DFT results

r2SCAN+rVV10 predicts that a stack of MoSe2, WSe2 and WSe2 (bottom to top) in AbA BcB CaC stacking (sites lettered from the bottom, anions in capitals, strained to a common lattice) (remark: not checked against measurements) has a proportion of the conduction-band-edge state localised in layer 2 from the bottom of 0.00 % and a proportion of the conduction-band-edge state localised in layer 3 from the bottom of 0.00 %. r2SCAN+rVV10 predicts that a 3-layer stack of WSi2N4 in AbBcBbA BaAcAaB AbBcBbA stacking (sites lettered from the bottom, anions in capitals) (remark: not checked against measurements) has a proportion of the conduction-band-edge state localised in layer 2 from the bottom of 85 % and a proportion of the conduction-band-edge state localised in layer 3 from the bottom of 7 %.